DFT results

| Formula | Space group | System | Theory | Result |
|---|---|---|---|---|
| FeCo5Pt6 | Cmmm | - | EAM (force field) | lowest ω_opt(Γ) (< 0 if imaginary) 53.24 1/cm |
| Mo2WN3 | P-6m2 | - | DFT-r2SCAN | atomic volume 10.1 Å³ per atom |
| HfMoCN | R3m | - | PW91 | near-Fermi-level density of states (DOS, window half-width ≈ 0.2 eV) 0.398 states/eV per atom; mean carrier speed at the Fermi energy 5.070 10⁵ m/s |
| InGa3Al2N6 | P3m1 | +1% biaxial strain in the (11-20) plane | DFT-PBEsol | unit-cell parameter a 3.229 Å; unit-cell parameter c 15.90 Å; mass density 5.388 g cm⁻³; average nearest-neighbour interatomic distance 1.947 Å; smallest first-neighbour distance of indium 2.075 Å; longest In bond length in the first coordination shell 2.189 Å |